Calculated properties

Q: What does r²SCAN ΔSCF on r²SCAN+rVV10 geometries give for a surface Al atom (bonded to 3 N; 2.1 Å below the adsorbate-free surface's top heavy atom) beside intact adsorbed GaMe3 on F-covered AlN(0001) (3 F per 4 topmost Al) (coverage 1.00 per nm²) (remark: its lab check passed, but had no case like this; the slab has an unscreened polarization field; the slab's own field lowers the top's lines by roughly 0.55 eV against the substrate's; its calibration, in a metal, may not carry over; at best metastable, as a reacted form is lower; a bond of the surface opens)?
A: The Al 2p3/2 core-level binding energy (CLBE, from the surface's pre-adsorption vacuum level, aligned to one measured peak) is 80.77 eV.